DFT results

According to PBEsol ΔSCF on r2SCAN+rVV10 geometries, an N atom (bonded to 2 C and Si, and to La of the surface; one of 2 alike) of intact adsorbed SiMe2(NMe2)2 on bare hexagonal La2O3(0001) (coverage 0.83 per nm²) (remark: its lab check passed, but had no case like this; a little less sure, as it converged slowly) has a N 1s binding energy (referenced to the vacuum level of the adsorbate-free surface, calibrated to one measured line) of 402.21 eV.
At the DFT-PBEsol level, Gd,Ge-codoped polar orthorhombic (Pca2_1) Hf0.5Zr0.5O2 with Gd on 6.25% and Ge on 3.12% of the cation sites and compensating vacancies on 1.56% of the O sites (stress-free, one quasi-random Zr15Hf14Gd2GeO63 cell, single domain, axis 1 the long one and 3 along the polarization as counted from fluorite) (remark: not checked against measurements) shows a piezoelectric tensor element e31 of -1.25 C/m², a piezoelectric tensor element e32 of -1.36 C/m², a piezoelectric tensor element e15 of -0.07 C/m² and a piezoelectric tensor element e24 of 0.70 C/m².
At the r2SCAN molecular dynamics level, one impact of a neutral 5 eV F atom on a-SiO2 surface model carrying 1.4 free OH per square nanometre (incident along the normal, on a line that passes 0.34 Å from O 0.6 Å below the top and 1.46 Å from Si 1.2 Å below the top, slab at 0 K, depths below the host's highest atom, negative above it) (remark: one trajectory, not a mean; a learned potential made the glass) shows a distance of the incident particle from the nearest target atom 1.3 fs into the simulation of 2.87 Å, a distance of the incident particle from the nearest target atom 10 fs into the simulation of 2.24 Å, a distance of the incident particle from the nearest target atom 18.7 fs into the simulation of 1.63 Å, a distance of the incident particle from the nearest target atom 24.5 fs into the simulation of 1.47 Å, a distance of the incident particle from the nearest target atom 41.7 fs into the simulation of 2.13 Å and a distance of the incident particle from the nearest target atom 59.7 fs into the simulation of 1.40 Å.
According to ωB97M-V/SMD//B3LYP-D4, the aqueous WO2(OH)-OWO2OH + HF reaction (W–O cleavage, WO3 cluster model) (2 further explicit waters, etchant at 1 mol/L, a path on which the metal first binds the new group) (remark: this method missed its lab check; includes the metal's uptake of water; the metal may hold too few waters; forms with a further bridge, which can be much lower, were left out) has a Gibbs free energy of the reactant complex relative to the separated reactants at 25 °C of -11.7 kJ/mol, a G(TS1) − G(separated reactants) for W–F bond formation with H transfer at 25 °C of -5.1 kJ/mol, a ΔG(INT1) at 25 °C relative to separated reactants (scissile bond intact, incoming non-water ligand coordinated to the metal) of -43.6 kJ/mol, a Gibbs free energy of TS2 (2 H transfers) relative to the separated reactants at 25 °C of 0.8 kJ/mol, a Gibbs free energy of the second intermediate (bond intact, new non-water ligand on the metal) relative to the separated reactants at 25 °C of -32.2 kJ/mol and a ΔG_PC relative to isolated reactants (T = 25 °C) of -25.2 kJ/mol.
At the r2SCAN-D4/SMD//B3LYP-D4 with 12 explicit outer waters level, the aqueous equilibrium [WO4]²⁻ + C7H6O3 ⇌ [WO2(C7H4O3)(OH)2]²⁻ (ligand, in any protonation state: salicylate) (remark: not checked against measurements, and ωB97M-V/SMD's mean absolute error on binding constants is 2.5 log units) shows a log K at 25 °C of 5.0.
At the RPBE on rescaled r2SCAN geometries level, the Cu_Ru–S_Ru defect pair in Ru in No. 194 (96-site supercell, 2.86 Å apart, on lattice sites 2.71 Å apart, sharing 3 host neighbours) (remark: the same calculation in r2SCAN missed its lab check on indium's pairs in Cu and Ag) shows an E_b (positive if bound) of 0.299 eV.
According to hybrid DFT (HSE06), an O monovacancy complexed with Zr-site Nb in monoclinic O2Zr in No. 14 (charge +2, spin 1/2, on the O site with 3 Zr at a mean 2.09 Å, about C1 symmetry, nucleus: O with 3 Zr at 2.07 to 2.11 Å, 3.64 Å from the atom with the most spin) has a principal component of A(¹⁷O) with the smallest absolute value of -2.95 MHz, a principal component of A(¹⁷O) with the second-largest magnitude of -3.00 MHz, a ¹⁷O HFC principal value A_ii (greatest in magnitude) of -6.60 MHz and a core contribution to the ¹⁷O Fermi contact term of 0.79 MHz.
According to transition-state theory on HSE06-D3(BJ)//r2SCAN+rVV10, the reaction GeH3SiH3(g) → GeH2SiH3* + H* (dissociative adsorption) at neighbouring atoms of two dimers in one row (bare Si and bare Si) on clean Si(001)-2×1 (2.36 nm² cell) (remark: r2SCAN+rVV10 missed its lab check on barriers) has a log10(k_f/s⁻¹) at 800 °C starting from the adsorbed pre-reaction complex of 10.2 and a log10(k_f/s⁻¹) at 1000 °C starting from the adsorbed pre-reaction complex of 10.4.
According to r2SCAN+rVV10, the initially bare anatase TiO2(001) surface at an adsorbed HBr coverage of 5.5 nm⁻² (1.28 nm² cell) (remark: a rebuilt layer, which a real surface needn't reach; the starting surface has a lower form) has a mean net atomic charge (Bader) of added H with 1 O neighbours of 0.62 e and a mean H-O bond length for added H bonded to 1 O of 0.984 Å.
According to DFT (r2SCAN), aluminum antimonide (AlSb) in No. 216 (in tension along [100], other stresses relaxed) has a transverse strain ε_⊥ orthogonal to [010] and the load under an applied tensile strain of 15% of -3.6 %, a transverse strain ε_⊥ orthogonal to [010] and the load under an applied tensile strain of 17.5% of -3.9 %, a transverse strain ε_⊥ orthogonal to [010] and the load under an applied tensile strain of 20% of -4.2 %, a transverse strain ε_⊥ orthogonal to [010] and the load under an applied tensile strain of 22.5% of -4.5 %, a transverse strain ε_⊥ orthogonal to [010] and the load under an applied tensile strain of 25% of -4.8 % and a transverse strain ε_⊥ orthogonal to [010] and the load under an applied tensile strain of 27.5% of -5.1 %.
At the HSE06 on r2SCAN geometries level, a single Rh interstitial in amorphous sp² BN (charge +2, Fermi level at mid-gap, mean over cells' lowest sites) (remark: not checked against measurements; the glass is a bond-switching model; the glass settled further in some cells) shows a dissolution energy with respect to a free Rh atom of -1.86 eV.
According to DFT (r2SCAN), an O atom (bonded to 3 In and 1 Ga; 3.41 Å from the defect) at an O vacancy (charge +2; the missing O was bonded to 1 In and 2 Ga; nearest metals In at 2.3 Å, Ga at 2.5 Å, Ga at 2.9 Å, Ga at 3.1 Å and Ga at 3.3 Å) in amorphous indium-gallium oxide (1:5 In:Ga) (remark: not checked against measurements; a learned potential made the glass; includes a lasting rearrangement of the glass; without the cell's charged background, about 0.2 eV higher per unit of positive charge; with the core hole its sign may differ) has an initial-state ΔBE(O 1s) vs. the O mean in the defect-free film of 0.44 eV and a change in the atom's initial-state O 1s binding energy on introducing the defect of -0.50 eV.